Computed values

WCo3Al2 (space group P4/mmm), -1.5% biaxial strain in the (001) plane by DFT (r2SCAN) => lattice strain perpendicular to the (001) planes 1.347 %
CuAlTe2 (space group I-42d), -2.4% biaxial strain in the (001) plane by hybrid DFT (HSE06) => lattice strain perpendicular to the (001) planes 2.655 %
LaNi2P2 (space group I4/mmm), -1% biaxial strain in the (001) plane by DFT (r2SCAN) => lattice strain perpendicular to the (001) planes 5.809 %
AgCuIn2Te4 (space group I-42m), -1% biaxial strain in the (001) plane by DFT (r2SCAN) => lattice strain perpendicular to the (001) planes 1.266 %